Computed values

## Mg$_{5}$Rh$_{6}$Si (magnesium rhodium silicide) (Cmmm, orthorhombic), (010) surface, 6.4 Å thick film
GGA-PBEsol results
remark: doubtful
electronic density of states near the Fermi level (within about 0.2 eV): 0.840 states/eV per atom

## Si$_{3}$CGe$_{2}$ (P3m1, trigonal), (11$\bar{2}$0) surface, 7.3 Å thick film
DFT-LDA results
electronic density of states near the Fermi level (within about 0.2 eV): 0.189 states/eV per atom

## intermetallic Y$_{3}$PdCu$_{2}$ (P4/mmm, tetragonal), (110) surface, 4.9 Å thick film
mBEEF results
electronic density of states near the Fermi level (within about 0.2 eV): 0.890 states/eV per atom

## intermetallic MnAl$_{2}$ (Fddd, orthorhombic), (010) surface, 5.9 Å thick film
GGA-PBEsol results
electronic density of states near the Fermi level (within about 0.2 eV): 0.678 states/eV per atom
spin polarization P close to the Fermi level: -63.35 %
highest spin moment of any atom: 2.408 μ_B